Calculated properties

Zr at an Nb site in a-NbN, averaged over the different sites | DFT-r2SCAN (remark: not checked against measurements; a learned potential made the glass; sites were chosen for an easy hop of the host's atom) | Eb(solute–V_Nb), neighbouring pair, positive for attraction: 0.14 eV | vacancy exchange barrier with a neighboring Nb vacancy: 1.07 eV | vacancy-mechanism activation energy referenced to Nb self-diffusion, ΔEm − Eb with Eb positive for attraction: -0.49 eV
Sb on Nb's site in amorphous Ni60Nb40, mean over sites | DFT-r2SCAN (remark: not checked against measurements; a learned potential made the glass; only 1 site gave a value; sites were chosen for an easy hop of the host's atom) | Eb(solute–V_Nb), neighbouring pair, positive for attraction: -0.02 eV | vacancy exchange barrier with a neighboring Nb vacancy: 0.41 eV